monoclinic ZrO2 (P21/c), Ag on Zr's site, charge 0, spin 1/2, about C1 symmetry, nucleus: Zr with 7 O at 2.06 to 2.25 Å, 4.76 Å from the atom with the most spin; HSE06 (remark: a lower, rearranged state exists; the isotropic part lacks core polarization); anisotropic component (A∥ − A_iso)/2 of the ⁹¹Zr hyperfine tensor: -0.60 MHz
Ge vacancy near the interface of HfO2/SiO2 on Si0.75Ge0.25(001) strained in-plane to Si, 7.3 Å into the Si0.75Ge0.25 from interface 4, the lower (001) face of Si0.75Ge0.25 against SiO2, at a site bonded to 1 Ge + 3 Si, Fermi level at the VBM of Si0.75Ge0.25, against Ge; HSE06 (remark: one site in one model; a nearby site is lower; a lower state of another sort isn't counted; not checked against measurements); formation energy (q = +2): 3.79 eV
interstitial Cl in amorphous In-Zn oxide (In:Zn = 1:3), mean over sites; HISS + transition-state theory with r2SCAN prefactors (remark: a learned potential made the glass; not checked against measurements; a lower hop is often missed; one hop doesn't show how mobile it is); log10 of the Cl jump frequency per second via the lowest-barrier path, q = -1, at 100 °C: -5.7; log10 of the Cl jump frequency per second via the lowest-barrier path, q = -1, at 250 °C: -0.4; log10 of the Cl jump frequency per second via the lowest-barrier path, q = -1, at 400 °C: 2.4
clean (10-10) facet of GaN, ordered monolayer of the phosphonic acid C11H25O4P (R-PO(OH)2 → RPO3H* + H*, R = 11-hydroxyundecyl, H* on a surface anion); BEEF-vdW on rev-vdW-DF2 geometries (remark: this kind of calculation missed its lab check; at one density or more, protons moved, so the layer isn't quite the equation's product); energetically most favorable coverage on a per-molecule basis (out of 2.43, 3.04 and 4.06): 3.04 molecules/nm²